Simulation summary

4H-SiC, (B_Si–C_Si) defect complex, 4H polytype, charge 0, spin 1/2, on the quasi-cubic site of Si and the quasi-cubic site of Si, about C1 symmetry, nucleus: Si with 4 C at 1.87 to 1.90 Å, 1.9 Å from the atom with the most spin by r2SCAN on HSE06 geometries (remark: the isotropic part lacks core polarization) => ²⁹Si Fermi contact term 33.1 MHz, ²⁹Si dipolar hyperfine coupling T (A∥ = a_iso + 2T) 0.64 MHz
Si-I, (Au_Si–Ga_Si) defect complex, charge +1, spin 1/2, about Cs symmetry, nucleus: Si with 4 Si at 2.33 to 2.36 Å, 6.14 Å from the atom with the most spin, mean of 2 alike by DD-PBE0 on HSE06 geometries (remark: the isotropic part lacks core polarization) => ²⁹Si Fermi contact term -7.48 MHz, ²⁹Si dipolar hyperfine coupling T (A∥ = a_iso + 2T) -3.84 MHz